Task: estimate the r²SCAN result for Ti at the Σ5 (310)[001] symmetric tilt grain boundary in bcc W (substituting for W 1.2 Å from the boundary plane, one solute atom per 0.79 nm²) (remark: this method missed its lab check).
Answer: E_seg relative to a substitutional site in bulk W (negative if bound) 0.09 eV